DFT results

crystal  case  method  remark  result
2×1-reconstructed Si(001), otherwise H-terminated  reaction Si2H5* + H* → SiH2* + SiH4(g) (elimination from an adsorbed fragment; the group's SiH3 leaves with the other site's H, and its Si atom bonds to that site) at the two atoms of one dimer (Ge-Si2H5 and Ge-H), periodic surface cell, 2.36 nm²  transition-state theory on RPBE//r2SCAN+rVV10  not checked against measurements; a lower path may exist  log10 of the rate coefficient for crossing the barrier, in s⁻¹, at 400 °C -0.8; log10 of the rate coefficient for crossing the barrier, in s⁻¹, at 600 °C 2.9; log10 of the rate coefficient for crossing the barrier, in s⁻¹, at 800 °C 5.2; log10 of the rate coefficient for crossing the barrier, in s⁻¹, at 1000 °C 6.8
F/SiO2(0001) (α-quartz, F coverage 9.7 nm⁻²)  etch step (*O)2SiF2 + HF(g) + HF(g) → (*O)SiF3 + *OH + HF(g) (HF breaking the Si-O back bond, with a second HF as the proton's relay), supercell cross-section 1.44 nm²  transition-state theory on HSE06-D3(BJ)//r2SCAN+rVV10 with a CCSD(T) cluster correction  r2SCAN+rVV10 missed its lab check on barriers  decadic logarithm of the barrier-crossing rate constant in s⁻¹ from the adsorbed state at 25 °C -9.4; decadic logarithm of the barrier-crossing rate constant in s⁻¹ from the adsorbed state at 250 °C -1.1; decadic logarithm of the barrier-crossing rate constant in s⁻¹ from the adsorbed state at 600 °C 3.2
otherwise H-covered Si(001)-2×1  reaction CH2CH(CH3)2* → H* + CH2C(CH3)2(g) (β-hydride elimination; the group's β H atom goes to the Si atom that bore the alkyl) at the two atoms of one dimer (Si-CH2CH(CH3)2 and Si-H), 2.36 nm² cell  transition-state theory on HSE06-D3(BJ)//r2SCAN+rVV10 with a ωB97M-V cluster correction  not checked against measurements  log_10 of the elementary rate constant k in s⁻¹ for passage over the barrier at T = 400 °C -8.9; log_10 of the elementary rate constant k in s⁻¹ for passage over the barrier at T = 600 °C -3.8; log_10 of the elementary rate constant k in s⁻¹ for passage over the barrier at T = 800 °C -0.6; log_10 of the elementary rate constant k in s⁻¹ for passage over the barrier at T = 1000 °C 1.7